| Formula | Symmetry | Case | Functional | Remark | Result |
|---|---|---|---|---|---|
| HfSSe | P3m1, #156 | (0001) in-plane biaxial strain of +2% | r²SCAN+D3(BJ) | - | energy relative to the unstrained cell 9.228 meV/atom; mean in-plane stress, positive in tension 3.011 GPa |
| Mg3VO4 | P2/c | -2.4% biaxial strain in the (100) plane | GGA-PBEsol | doubtful: two programs disagree under PBEsol | energy relative to the unstrained cell 12.15 meV/atom |
| Tl<sub>2</sub>HgSiSe<sub>4</sub> | I-42m, #121 | +1.2% [110]/[001] shear strain | AM05 | - | energy relative to the unstrained cell 0.080 meV/atom; shear stress 0.084 GPa |
| zinc-blende Si<sub>0.5</sub>Ge<sub>0.5</sub> | - | biaxially strained by +2% in the (110) plane, cell otherwise fixed | r²SCAN | - | energy relative to the unstrained cell 10.62 meV/atom; mean in-plane stress, positive in tension 3.947 GPa |
| BaAg2GeSSe3 | P1 | +2% uniaxial strain along [100] | r²SCAN | - | energy relative to the unstrained cell 1.271 meV/atom; uniaxial stress, positive in tension 0.783 GPa |
| ordered Cd<sub>0.25</sub>Zn<sub>0.75</sub>Te | P-4m2, #115 | biaxially strained by +1.6% in the (001) plane, cell otherwise fixed | SevenNet-0 (machine-learned potential) | - | energy relative to the unstrained cell 4.161 meV/atom; mean in-plane stress, positive in tension 1.274 GPa |
| Cd3Hg3Se5Te | P3m1 | -1.5% biaxial strain in the (10-10) plane | r²SCAN | - | energy relative to the unstrained cell 2.521 meV/atom; mean in-plane stress, positive in tension -0.928 GPa |
| Ga<sub>2</sub>AlPSb<sub>2</sub> | P3m1, #156 | uniaxially strained by +0.75% along [1-100] | PET-OMat-S (machine-learned potential) | - | energy relative to the unstrained cell 0.387 meV/atom; uniaxial stress, positive in tension 0.595 GPa |
| Si<sub>2</sub>CSn | Fmm2, #42 | (001) in-plane biaxial strain of +1.2% | r²SCAN | - | energy relative to the unstrained cell 3.486 meV/atom; mean in-plane stress, positive in tension 2.497 GPa |
| CsRb<sub>2</sub>At<sub>3</sub> | P-3m1, #164 | (0001) in-plane biaxial strain of +1% | GGA-PBEsol | - | energy relative to the unstrained cell 0.299 meV/atom; mean in-plane stress, positive in tension 0.093 GPa |
| Y<sub>2</sub>SiMoO<sub>8</sub> | I-4, #82 | (001) in-plane biaxial strain of +2.4% | r²SCAN+D3(BJ)-ATM | - | energy relative to the unstrained cell 13.34 meV/atom; mean in-plane stress, positive in tension 7.399 GPa |
| ordered Al<sub>0.75</sub>In<sub>0.25</sub>Se | Pm-3m, #221 | uniaxially strained by -0.8% along [110] | HSE | - | energy relative to the unstrained cell 0.213 meV/atom; uniaxial stress, positive in tension -0.490 GPa |
| ScAuO<sub>2</sub> | R-3m, #166 | biaxially strained by +3% in the (0001) plane, cell otherwise fixed | SCAN+rVV10 | - | energy relative to the unstrained cell 20.03 meV/atom; mean in-plane stress, positive in tension 7.965 GPa |
| BaMgPd<sub>2</sub>Zn<sub>2</sub> | P-3m1, #164 | biaxially strained by +1% in the (11-20) plane, cell otherwise fixed | PET-OMat-S (machine-learned potential) | - | energy relative to the unstrained cell 1.542 meV/atom; mean in-plane stress, positive in tension 1.087 GPa |
| TaMo<sub>4</sub> | I4/m, #87 | (001) in-plane biaxial strain of +3.6% | CHGNet 0.3.0 (machine-learned potential) | - | energy relative to the unstrained cell 24.67 meV/atom; mean in-plane stress, positive in tension 6.134 GPa |
| orthorhombic PdSi | - | uniaxially strained by -2.4% along [001] | PET-OMat-S (machine-learned potential) | - | energy relative to the unstrained cell 2.665 meV/atom; uniaxial stress, positive in tension -2.349 GPa |
| SnGeSi6 | Pm | +1.5% shear strain between [100] and [001] | GFN1-xTB (tight binding) | - | energy relative to the unstrained cell 0.468 meV/atom; shear stress 0.435 GPa |
| Co2FeAl | Fm-3m | -3% biaxial strain in the (001) plane, other dimensions held | EAM (force field) | - | energy relative to the unstrained cell 27.43 meV/atom; mean in-plane stress, positive in tension -12.82 GPa |
| ordered Sn<sub>0.5</sub>Ge<sub>0.25</sub>Si<sub>0.25</sub> | C2, #5 | uniaxially strained by +2.4% along [100] | PET-OMat-S (machine-learned potential) | - | energy relative to the unstrained cell 3.915 meV/atom; uniaxial stress, positive in tension 1.794 GPa |
| HfSe<sub>3</sub> | P2<sub>1</sub>/m, #11 | (001) in-plane biaxial strain of -0.5% | rVV10 | - | energy relative to the unstrained cell 0.507 meV/atom; mean in-plane stress, positive in tension -0.610 GPa |
| Ruddlesden-Popper Ba<sub>2</sub>SnO<sub>4</sub> | - | uniaxially strained by -1% along [001] | rigid-ion Morse (force field) | - | energy relative to the unstrained cell 0.809 meV/atom; uniaxial stress, positive in tension -1.614 GPa |
| Mg<sub>2</sub>Si<sub>2</sub>PSbAs<sub>2</sub> | C2, #5 | (001) in-plane biaxial strain of -3% | GGA-PBEsol | - | energy relative to the unstrained cell 13.77 meV/atom; mean in-plane stress, positive in tension -3.080 GPa |
| θ-TaN | P-6m2, #187 | (10-10) in-plane biaxial strain of -0.75% | PET-MAD-S 1.6 (machine-learned potential) | - | energy relative to the unstrained cell 2.301 meV/atom; mean in-plane stress, positive in tension -4.841 GPa |
| BeCdGe<sub>2</sub>As<sub>4</sub> | I-4, #82 | uniaxially strained by -2% along [001] | r²SCAN | - | energy relative to the unstrained cell 2.105 meV/atom; uniaxial stress, positive in tension -1.482 GPa |
| MnAu<sub>5</sub> | P-62m, #189 | +6.75% [0001]/[1-100] shear strain | PET-OMat-S (machine-learned potential) | - | energy relative to the unstrained cell 5.812 meV/atom; shear stress 1.552 GPa |
| KLa<sub>2</sub>NbO<sub>6</sub> | C2/m, #12 | (010) in-plane biaxial strain of -1.5% | GGA-PBEsol | - | energy relative to the unstrained cell 4.590 meV/atom; mean in-plane stress, positive in tension -3.266 GPa |
| TiSi2-type RuAl<sub>2</sub> | - | (001) in-plane biaxial strain of -1% | r²SCAN | - | energy relative to the unstrained cell 3.444 meV/atom; mean in-plane stress, positive in tension -4.113 GPa |
| MgCd<sub>4</sub>S<sub>2</sub>Se<sub>3</sub> | R3m, #160 | -4.5% strain along [0001], no Poisson relaxation | GGA-PBEsol | - | energy relative to the unstrained cell 14.52 meV/atom; uniaxial stress, positive in tension -3.946 GPa |
| GeSe<sub>2</sub>O<sub>6</sub> | P2<sub>1</sub>/c, #14 | (100) in-plane biaxial strain of -0.5% | GGA-PBEsol | - | energy relative to the unstrained cell 0.152 meV/atom; mean in-plane stress, positive in tension -0.340 GPa |
| Tl<sub>2</sub>HSeBr | P2<sub>1</sub>/m, #11 | (001) in-plane biaxial strain of -1.2% | r²SCAN+rVV10 | - | energy relative to the unstrained cell 0.665 meV/atom; mean in-plane stress, positive in tension -0.319 GPa |
| GaAl<sub>3</sub>PAs<sub>3</sub> | Amm2, #38 | (001) in-plane biaxial strain of -3% | PET-OMat-S (machine-learned potential) | - | energy relative to the unstrained cell 14.87 meV/atom; mean in-plane stress, positive in tension -3.596 GPa |
| Mg<sub>4</sub>TaNbN<sub>6</sub> | Cm, #8 | (100) in-plane biaxial strain of +0.8% | PET-OMAD-S (machine-learned potential) | - | energy relative to the unstrained cell 0.918 meV/atom; mean in-plane stress, positive in tension 1.392 GPa |